1. step CH3CH(CH3)OH* → CH3CH(CH2)OH* + H* on p-cymene-precovered Ru(0001) (0.6 p-cymene/nm²), 1.59 nm² cell, cymene: p-cymene: r2SCAN+rVV10//rev-vdW-DF2 (remark: the same calculation in rev-vdW-DF2 missed its lab check on clean surfaces' barriers; any barrier to entering the layer is left out) apparent activation barrier, referenced to the gas-phase reactant -0.36 eV
2. Rh(acac)(CO)2* → Rh(acac)(CO)* + CO* on Rh(111)/CH3 (6.4 CH3 per nm²), 1.57 nm² cell, acac: acetylacetonate: RPBE//rev-vdW-DF2 (remark: any barrier to entering the layer is left out) apparent activation barrier, referenced to the gas-phase reactant -0.04 eV
3. reaction MoO2(acac)2* → MoO2(acac)* + acac* on Mo(110) precovered with 9.1 NH per nm², 1.75 nm² cell, acac: acetylacetonate: optB88-vdW//rev-vdW-DF2 (remark: the same calculation in rev-vdW-DF2 missed its lab check on clean surfaces' barriers; the layer has a lower arrangement that the search missed; the barrier may be too high, as the path starts above the reactants' lowest state; the layer rearranges into a higher form than its reference, and a lower one may exist; any barrier to entering the layer is left out; only an estimate, as no saddle converged) apparent activation barrier, referenced to the gas-phase reactant -2.42 eV
4. reaction Ir(C2H4)2(Cp)* → Ir(C2H4)2* + (Cp)* on Ir(211) precovered with 1.6 (Cp) per nm², lateral cell area: 1.82 nm²: r2SCAN+rVV10//rev-vdW-DF2 (remark: the same calculation in rev-vdW-DF2 missed its lab check on clean surfaces' barriers; the barrier may be too high, as the path starts above the reactants' lowest state; the saddle has no imaginary mode on a rigid slab) apparent activation barrier, referenced to the gas-phase reactant -3.34 eV, ΔE_TS relative to the clean surface (gas-phase reference for both) 2.28 eV